Simulation summary

Q: What does HSE06+D3 give for GeCl2Br2 [C2/c]?
A: The shortest bond length from Cl to its first coordination sphere is 2.120 Å and the longest Cl bond length in the first coordination shell is 2.120 Å.

Task: estimate the r2SCAN+D3(BJ) result for C10H10Cl4N2Pt [C2/m].
Answer: shortest bond length from Cl to its first coordination sphere 2.307 Å and longest Cl bond length in the first coordination shell 2.837 Å